{"formula": "gaseous SnCl2(OtBu)⁻", "case": "singlet, anion of: (tert-butoxo)dichlorotin", "xc": "ωB97X-D3(BJ)", "Hirshfeld charge q(Sn) [e]": 0.23, "Hirshfeld atomic charge of each Cl [e]": -0.39, "Hirshfeld charge q(OtBu) [e]": -0.46}
{"formula": "O substituting for one Si atom at a depth of 4.2 Å in Si-terminated RhSi(011) (MnP structure)", "case": "lattice constants ordered b < a < c, oxygen displaced from the site upon relaxation", "xc": "BEEF-vdW on rescaled rev-vdW-DF2 geometries", "remark": "the same calculation in rev-vdW-DF2 missed its lab check on pure metals", "energy to replace one silicon atom with oxygen, using gaseous H₂O minus H₂ as the source and solid silicon as the sink [eV]": 3.72}
{"formula": "an extra Al atom in amorphous SiOCN with 11% H", "case": "charge 0, mean over cells", "xc": "r2SCAN meta-GGA", "remark": "not checked against measurements; the glass is a bond-switching model; a lower path may be missing", "barrier for 10 Å migration out of its deepest site [eV]": 2.91}
{"formula": "gas-phase reaction WO2(NH2)2 → WO2(NH2) + NH2", "xc": "PBE0-D3(BJ)", "W-L bond length in the reactant (L = leaving ligand, bound through N) [Å]": 1.938, "total Wiberg-Mayer bond order to the dissociating ligand": 0.98, "relaxed force constant of the bond that breaks [N/m]": 417, "net charge on the dissociating ligand in the undissociated reactant from Bader analysis [e]": -0.47, "electronic bond dissociation energy without fragment relaxation [kJ/mol]": 444}
{"formula": "dissociative attachment of a free electron to SbBr₃ (gas phase, products SbBr₂⁻ and Br)", "xc": "r2SCAN-D4//ωB97X-D3(BJ)", "remark": "not checked against measurements; a ground state's spin is unsure", "0 K thermochemical threshold energy [eV]": 0.80}
{"formula": "(30-34)[1-210] symmetric tilt grain boundary of hcp Os", "xc": "LAK + Landauer transport", "remark": "the same calculation in r2SCAN missed its lab check", "resistance-area product [fΩ m²]": 0.660, "mean reflection coefficient for electrons [%]": 47.1, "ballistic Landauer conductance per unit area [×10¹⁵ S/m²]": 0.7144}
{"formula": "SiC (silicon carbide)", "sg": "F-43m, #216", "xc": "r2SCAN meta-GGA", "Bader charge of C (on the site beside 4 Si) [e]": -2.76, "Bader charge of Si (on the site beside 4 C) [e]": 2.76}
{"formula": "an isolated pair of neutral Ta and Re atoms", "case": "lowest electronic state found, relative to the separate atoms", "xc": "scalar-relativistic PBE0", "remark": "not checked against measurements", "pair interaction energy at an interatomic distance of 0.45 Å [eV]": 7235.6, "pair interaction energy at an interatomic distance of 0.5 Å [eV]": 5082.3, "pair interaction energy at an interatomic distance of 0.6 Å [eV]": 2569.1, "pair interaction energy at an interatomic distance of 0.7 Å [eV]": 1381.0, "pair interaction energy at an interatomic distance of 0.8 Å [eV]": 776.9, "pair interaction energy at an interatomic distance of 0.9 Å [eV]": 447.9}
{"formula": "gaseous GaF(OH)2", "case": "name: fluorodihydroxogallium", "xc": "ωB97M-V//ωB97X-D3(BJ)", "remark": "not checked against measurements", "vertical IE [eV]": 12.16, "AIE [eV]": 11.34, "VEA [eV]": 0.00, "AEA [eV]": 0.94, "vertical photodetachment energy of the anion [eV]": 2.35}
{"formula": "clean amorphous InGaZnO₄", "case": "Co atom (bonded to 7 C, and to Ga of the surface) of intact adsorbed CoCp(CO)2, 0.86 nm⁻² coverage", "xc": "r2SCAN ΔSCF on r2SCAN+rVV10 geometries", "remark": "its lab check passed, but had no case like this; one small patch, and a learned potential made the glass; its calibration, in a metal, may not carry over; a bond of the surface opens; less sure for a transition metal in a compound", "BE(Co 2p3/2) relative to E_vac of the surface prior to adsorption (single-line experimental calibration) [eV]": 786.49}
{"formula": "the reaction SiH2F* → SiHF* + H* on Si-terminated hexagonal MoSi2(10-11)", "xc": "r2SCAN+rVV10//rev-vdW-DF2", "remark": "not checked against measurements; the surface itself rearranges; a pose with a barely broken bond is lower", "energy change of the surface reaction, each species adsorbed on its own [eV]": -0.60}
{"formula": "gas-phase dissociation MoO2Cl(NEtMe) → MoO2(NEtMe) + Cl", "xc": "B2GP-PLYP-D3(BJ)//ωB97X-D3(BJ)", "remark": "not checked against measurements", "dissociation energy at 0 K [eV]": 4.51}
{"formula": "free-standing HfO₂ slab (parent phase: tetragonal P42/nmc, orientation: (110), cation layers: 6)", "case": "indexed in a 3.6 × 3.6 × 5.2 Å basis, double-sided NH₃ adsorption, 2 per side per 26 Å² cell", "xc": "HSE06 on r2SCAN+rVV10 geometries", "remark": "not checked against measurements; the film left that phase as it relaxed, and what it became depends on the search; the phase may yet survive in DFT; sensitive to the arrangement of H", "abs. face-to-face vacuum-level offset [eV]": 0.00}
{"formula": "α-cristobalite SiO₂(101) surface with 4.9 single silanol groups per nm²", "case": "N atom (in C6H17HfN2; bonded to 2 C and Hf; one of 2 alike) of the adsorbed product of the step O-Hf(NEtMe)3* + H2 → O-HfH(NEtMe)2* + HNEtMe (earlier: Hf(NEtMe)4 binds at O-H and loses NEtMe as HNEtMe), 0.61 nm⁻² coverage", "xc": "HSE06 ΔSCF on r2SCAN+rVV10 geometries", "remark": "its lab check passed, but had no case like this; the product may have lower forms", "BE(N 1s) relative to E_vac of the surface prior to adsorption (single-line experimental calibration) [eV]": 402.86}
{"formula": "otherwise clean Si(001)-2×1", "case": "reaction GeH2* → GeH* + H* (decomposition of an adsorbed fragment; the group's H moves to a surface Si atom that is bonded to its site) bridging neighbouring atoms of two dimers in one row (Si and Si), 2.36 nm² cell", "xc": "rev-vdW-DF2//r2SCAN+rVV10", "remark": "not checked against measurements", "ΔEr to the product at the lowest-energy site found [eV]": -0.94}
{"formula": "CH₂* on Hf/N-terminated HfN(100)", "xc": "r2SCAN+rVV10//rev-vdW-DF2", "remark": "the same calculation in rev-vdW-DF2 missed its lab check; the program warned about an electronic state", "formation energy (reference species: CH₄(g), H₂(g)) [eV]": 0.86}